First-principles data

[r2SCAN] Ti2Pd3In in No. 164: E_form = -0.57 eV atom⁻¹
[r2SCAN] Ti4CuGaN2 in No. 187: atomic volume = 12.6 Å^3/atom
[r²SCAN+U] Ba2LuCrO6 in Fm-3m: energy above the convex hull = 82 meV per atom, calculated density = 7.33 g/cm3
[r2SCAN] Sr3La3Au4 in No. 38: E_form = -0.67 eV atom⁻¹
[r²SCAN+rVV10] CsPaOS2 in No. 11: density of states effective mass for electrons = 23 m_e, CB effective density of states at 300 K = 2.7e+21 per cm³, energy difference between the first and second conduction bands = 0.00 eV, hole effective mass = 3.2 m_e, m_h* (DOS) = 3.5 m_e, effective density of states at the valence band edge at 300 K = 1.6e+20 per cm³
[r2SCAN] Sr2ScPt4Si3 in P-4m2: real permittivity ε′ at 633 nm = -3.5, imaginary permittivity ε″ at 633 nm = 9.5
[r²SCAN+rVV10 shifted to the HSE06 gap] Rb3Dy2TmTe6 in No. 12: zero-frequency electronic refractive index = 2.47, high-frequency dielectric constant = 6.08, index of refraction at 589 nm = 2.74, long-wavelength birefringence = 0.148, 589 nm birefringence = 0.261, direct absorption edge (α = 1 μm⁻¹) = 2.94 eV
[r2SCAN] Y3Co3Ru in Cmcm: Y 4d partial density of states at the Fermi level per eV per Y atom = 0.49, Co 3d partial density of states at the Fermi level per eV per Co atom = 0.54, Ru 4d partial density of states at the Fermi level per eV per Ru atom = 0.59